Compound & Symmetry & Theory & Result \\
\hline
SrRhAl2 & Cmcm & r²SCAN & V_zz at the Al nucleus 3.52 ×10²¹ V/m²; (V_xx − V_yy)/V_zz at the Al site 0.01; magnitude of e²qQ/h at the Al site 12.5 MHz; frequency of the uppermost Al NQR line 3.74 MHz \\
BaAg₂VSe₃S & #1 & HSE & calculated smallest direct gap 0.10 eV \\
LiFeP2O7 & C2 & r2SCAN+U & avg. Bader vol. (Li) 3.5 Å³; avg. Bader vol. (Fe) 7.5 Å³; avg. Bader vol. (P) 2.7 Å³; avg. Bader vol. (O) 14.3 Å³ \\
Rb₂TeOF₄ & #63 & r²SCAN & n(O 2p) per atom summed over filled states 5.0; centroid of the occupied O 2p PDOS (E_VBM = 0) -0.67 eV; n(F 2p) per atom summed over filled states 5.7; centroid of the occupied F 2p PDOS (E_VBM = 0) -2.89 eV \\
Li₂CdUCl₈ & #10 & r2SCAN+U shifted to the HSE06 gap & refractive index extrapolated to infinite wavelength 1.78; electronic dielectric constant 3.18; index of refraction at 589 nm 1.82; long-wavelength birefringence 0.060; 589 nm birefringence 0.068; Abbe number V_d 32 \\
TiSiAs & #129 & r²SCAN & elastic tensor component C11 272 GPa; elastic tensor component C12 80.0 GPa; elastic tensor component C13 59.3 GPa; elastic tensor component C33 270 GPa; elastic tensor component C44 84.5 GPa; elastic tensor component C66 141 GPa \\
Rb₂Sc₂ZrS₆ & #12 & HSE & calculated smallest direct gap 3.09 eV; calculated band gap with SOC 2.44 eV \\
Mg₂InPaO₆ & #146 & r²SCAN & hole effective mass m_h* in the (001) plane 1.7 m0; hole effective mass along the c axis 2.5 m0 \\
MgAl₂ & #194 & r²SCAN & ρλ product along the least favorable axis 13.8 ×10⁻¹⁶ Ω m² \\
LiCrSnF6 & P312 & r2SCAN+U & avg. Bader vol. (Li) 2.9 Å³; avg. Bader vol. (Cr) 7.5 Å³; avg. Bader vol. (Sn) 19.9 Å³; avg. Bader vol. (F) 14.8 Å³ \\
CaGa6 & P4/mmm & r²SCAN & calculated density 5.46 g/cm3 \\
Ta₃Cu₃N & #227 & r²SCAN & imaginary dielectric function ε_2 (interband only) at 3 eV 13; imaginary dielectric function ε_2 (interband only) at 5 eV 9.0 \\
AlP2O6F & C2/c & r²SCAN & volume per atom 12.4 Å^3/atom \\
Pt₈GaSi₂ & #12 & r²SCAN & mean net atomic charge of Pt from Bader analysis -0.57 e; mean net atomic charge of Ga from Bader analysis 0.96 e; mean net atomic charge of Si from Bader analysis 1.80 e \\
RaSe2 & C2/c & r2SCAN+rVV10 & electron DOS mass m_de 2.4 m0; N_c at 300 K 9.2e+19 cm⁻³; gap to the next-higher conduction band 0.00 eV; m_h* 1.8 m0; density of states effective mass of holes 4.4 m0; effective density of states in the valence band at 300 K 2.3e+20 cm⁻³ \\
ordered RhSn₀.₅Ge₀.₅ & #59 & r²SCAN & closest Rh–Ge contact distance 2.44 Å; closest Rh–Sn contact distance 2.75 Å \\
ZrPdZn & #189 & r²SCAN & ΔE_f -0.60 eV/atom \\
Hf₅Ga & #65 & r²SCAN & optical reflectivity R at 450 nm 50 %; optical reflectivity R at 550 nm 53 %; optical reflectivity R at 633 nm 60 %; optical reflectivity R at 650 nm 61 % \\
C₁₀H₁₂BrNO₄ & #2 & r2SCAN+rVV10 & volume per atom 9.7 Å^3/atom \\
K₂NaCrH₆ & #225 & r²SCAN & avg. Bader vol. (K) 20.2 Å³; avg. Bader vol. (Na) 9.8 Å³; avg. Bader vol. (Cr) 11.3 Å³; avg. Bader vol. (H) 12.0 Å³ \\
Na₅AgO₄ & #12 & r²SCAN & avg. Bader vol. (Na) 9.4 Å³; avg. Bader vol. (Ag) 23.6 Å³; avg. Bader vol. (O) 18.8 Å³ \\
La₆NiRhIn₂ & #2 & r²SCAN & ΔE_f -0.46 eV/atom \\
Co2Ni3 & R-3m & r²SCAN & logarithmic volume derivative of the magnetic moment 0.51; bulk modulus B 222 GPa \\
ZnBe₃Se₄ & #215 & r²SCAN & conduction-band effective mass 0.42 m0 \\